First-principles data

Compound & Space group & Method & Computed band gap [eV] \\
\hline
TiNbGa intermetallic & P6$_{3}$/mmc, no. 194 & r2SCAN meta-GGA & 0.00 \\
Lu$_{2}$CI$_{2}$ & R$\bar{3}$m, no. 166 & HSE06+D3 & 0.96 \\
LaAuO$_{2}$ (lanthanum gold oxide) & P6$_{3}$/mmc, no. 194 & r2SCAN meta-GGA & 2.88 \\
Ag$_{2}$CdGeSe$_{4}$ & Pc, no. 7 & r²SCAN+rVV10 & 0.68 \\